Computed values

We ran r²SCAN on B3NPAs (P3m1) and found that its hole mass (harmonic mean over directions) is 0.268 m_e.
We ran PBE on InScO3 (P3m1, No. 156) (remark: doubtful) and found that its hole mass (harmonic mean over directions) is 1.861 m_e.
We ran r²SCAN on ordered InTe0.25Se0.5S0.25 (R3m, No. 160) (-2.25% (0001) biaxial strain) and found that its hole mass (harmonic mean over directions) is 0.333 m_e.
When SrAl2HfO6 (I-42m, No. 121) (constrained to the BaAl2HfO6 lattice) is calculated with PBEsol, the hole mass (harmonic mean over directions) is 0.997 m_e.
We ran PBEsol on HfSiC2 (R3m, No. 160) (uniaxial strain ∥ [1-100]: +1.5%, transverse dimensions constant) and found that its hole mass (harmonic mean over directions) is 1.076 m_e.
When silica (SiO2) (Ima2, No. 46) (-0.8% (001) biaxial strain) is calculated with PBE (remark: doubtful), the hole mass (harmonic mean over directions) is 3.701 m_e.
When HfSi5N8 (F-43m, No. 216) is calculated with PBEsol, the hole mass (harmonic mean over directions) is 1.354 m_e.
When Zr3GeO8 (P-43m) is calculated with PBEsol+U (remark: doubtful), the hole mass (harmonic mean over directions) is 2.551 m_e.
We ran RPBE on Li7SbO6 (R3, No. 146) (sheared by +1.2% between the [1-100] and [11-20] axes) (remark: doubtful) and found that its hole mass (harmonic mean over directions) is 5.138 m_e.
When ordered Li3P0.5As0.5 (P-6m2, No. 187) is calculated with AM05, the hole mass (harmonic mean over directions) is 0.527 m_e.
When Cd3MgSn2O8 (Pm) (+2% biaxial strain in the (100) plane) is calculated with PW91 (remark: doubtful), the hole mass (harmonic mean over directions) is 3.663 m_e.
When LuCu2InO4 (P-3m1, No. 164) is calculated with PBEsol (remark: doubtful), the hole mass (harmonic mean over directions) is 1.264 m_e.
We ran PBEsol+D3(BJ) on ordered Mg0.5Zn0.5O (R3m, No. 160) (+2.4% (0001) biaxial strain) (remark: doubtful) and found that its hole mass (harmonic mean over directions) is 0.675 m_e.
When ScBN2 (Pmma, No. 51) is calculated with vdW-DF, the hole mass (harmonic mean over directions) is 0.736 m_e.
We ran PBEsol on La4Y2O9 (R3) (+0.5% biaxial strain in the (0001) plane) (remark: doubtful) and found that its hole mass (harmonic mean over directions) is 2.547 m_e.
When ordered NaCl0.5I0.5 (Amm2, No. 38) is calculated with PW91 (remark: doubtful), the hole mass (harmonic mean over directions) is 0.880 m_e.